Simulation summary

| Formula | System | Method | Remark | Result |
|---|---|---|---|---|
| a shorted capacitor of polar (Pca21) Hf0.5Zr0.5O2 (001) between Ta-ended TaN(111) electrodes | 8 cation planes thick, ordered alloy, rock-salt TaN strained to fit the film, abrupt single-domain model, polarization counted from cubic fluorite, with 1/2 F added for each outermost cation at its top interface, polarized toward the top interface | RPBE on r2SCAN+rVV10 geometries | not checked against measurements; an electrode reconstructed; an electrode reconstructed in the reference capacitor | shift of the top interface's electron barrier from the stoichiometric interface's -0.93 eV |
| shorted PbTiO3 FeCAP (P4mm phase, (001) orientation) with RuO2-terminated SrRuO3(001) on both sides | 17 cation planes thick, ending in PbO, cubic perovskite SrRuO3 strained to fit the film, abrupt single-domain model, with La in place of all the outermost cations at its top interface, polarized away from the top interface, reached by spontaneous reversal from the opposite polarity | LDA on r2SCAN+rVV10 geometries | not checked against measurements; sensitive to spin; carriers spilled into the film in r2SCAN+rVV10, so barriers and fields reflect a pinned band edge, not the interface; a band edge is near the Fermi level in r2SCAN+rVV10, so carriers may spill into the film in the reference capacitor | shift of the top interface's electron barrier from the stoichiometric interface's (with the stoichiometric capacitor polarized the opposite way) 0.62 eV |
| polar tetragonal (P4mm) BaTiO3(001) slab between the (001) faces of two short-circuited platinum electrodes | 17 cation planes thick, ending in TiO2, fcc Pt strained to fit the film, abrupt single-domain model, with Sn in place of all the outermost cations at its top interface, polarized toward the top interface, reached by spontaneous reversal from the opposite polarity | RPBE on r2SCAN+rVV10 geometries | not checked against measurements; carriers spilled into the film in r2SCAN+rVV10, so barriers and fields reflect a pinned band edge, not the interface in the reference capacitor | shift of the top interface's electron barrier from the stoichiometric interface's (with the stoichiometric capacitor polarized the opposite way) 1.10 eV |
| zero-bias junction of FE Hf0.5Zr0.5O2(001) (Pca2_1) with O-terminated IrO2(100) on both sides | 8 cation planes thick, ordered alloy, rutile IrO2 strained to fit the film, abrupt single-domain model, polarization counted from cubic fluorite, with 1/2 O removed and 1/2 F added for each outermost cation at its top interface, polarized away from the top interface | RPBE on r2SCAN+rVV10 geometries | not checked against measurements; the reference film became distorted at an interface | shift of the top interface's electron barrier from the stoichiometric interface's -0.73 eV |